- hydroxylated monoclinic HfO2(-111), with 2.3 terminal OH and 2.3 bridging OH per nm², C atom (bonded to 3 H and C; one of 3 alike) of intact adsorbed tBuOH, coverage 0.76 per nm²: HSE06 ΔSCF on r2SCAN+rVV10 geometries (remark: not checked against measurements) core-level C 1s binding-energy shift (relative to C bonded to 3 H and C in gaseous tBuOH) -0.49 eV
- amorphous SiO2 with a surface fluorine density of 4.1 nm⁻², C atom (bonded to 3 H and O; one of 4 alike) of intact adsorbed Hf(OMe)4, coverage 0.69 × 10¹⁴ cm⁻²: PBEsol ΔSCF on r2SCAN+rVV10 geometries (remark: not checked against measurements; one small patch, and a learned potential made the glass; the surface is metastable, as it has a lower form; at best metastable, as a reacted form is lower) core-level C 1s binding-energy shift (relative to C bonded to 3 H and O in gaseous Hf(OMe)4) 0.34 eV